DFT results

PET-OMat-S (machine-learned potential) gives Pt5NiAu4 [P4/mmm, No. 123] a polycrystalline shear modulus in the Voigt-Reuss-Hill approximation of 33.85 GPa, a Young's modulus (Voigt–Reuss–Hill average) of 95.72 GPa, an elastic stiffness c11 of 262.0 GPa, an elastic stiffness c12 of 138.7 GPa, an elastic stiffness c13 of 164.3 GPa and an elastic stiffness c33 of 213.2 GPa.
PBEsol predicts that LiSc4Ir2 [R-3m, No. 166] has a min. optical phonon freq. at Γ (imag. as negative) of 79.01 cm^-1.
PBEsol gives MgCdZnHgTe4 [Pmm2, No. 25] an atomic volume of 32.5 Å3/atom.
SCAN predicts that Sr2MgPd4Sb3 [P-4m2, No. 115] (remark: doubtful: it includes the strain energy of another functional's geometry) has a heat of formation of -0.92 eV per atom.
HSE06 gives Cs2TaOBr5 [I4mm, No. 107] (at 1.5 GPa) a computed bandgap energy of 2.98 eV.
r2SCAN gives Ni6CoSi7 [P4/mmm, No. 123] (biaxially strained by -1% in the (100) plane) an atomic volume of 10.8 Å3/atom.
PBEsol gives V2Pd [Fmmm] an atomic volume of 13.5 Å3/atom.
HSE06 gives KU2Se6 [Immm] a largest atomic spin magnetic moment of 1.911 Bohr magnetons.